First-principles data

PbCd3Se2S2 [P1], P1 order with 50% unlike pairs | rev-vdW-DF2 (remark: doubtful: it includes the strain energy of another functional's geometry) | energy relative to the Cm order with 64% unlike pairs 9.428 meV/atom